Computed values

Calculations on YAgTe2 [P-42_1m] with DFT (r2SCAN) yield a shear modulus of elasticity of 22 GPa and an elastic modulus of 57 GPa.
Calculations on Y4Co4Ga [C2/m] with DFT (r2SCAN) yield a shear modulus of elasticity of 28 GPa and an elastic modulus of 76 GPa.
Calculations on Tb2V2O7 [Fd-3m] with r²SCAN+U yield a shear modulus of elasticity of 97 GPa and an elastic modulus of 254 GPa.
Calculations on MgZr4N5 [I4/m] with DFT (r2SCAN) yield a shear modulus of elasticity of 168 GPa and an elastic modulus of 410 GPa.
Calculations on Pt2Sn [I4/mmm] with DFT (r2SCAN) yield a shear modulus of elasticity of 42 GPa and an elastic modulus of 117 GPa.
Calculations on YGa3 [Pm-3m] with DFT (r2SCAN) yield a shear modulus of elasticity of 40 GPa and an elastic modulus of 102 GPa.
With r²SCAN+rVV10, we obtain for InSbSe [Pm] a shear modulus of elasticity of 11 GPa and an elastic modulus of 28 GPa.
With DFT (r2SCAN), we obtain for BaSrCoN2 [C2/m] a shear modulus of elasticity of 20 GPa and an elastic modulus of 51 GPa.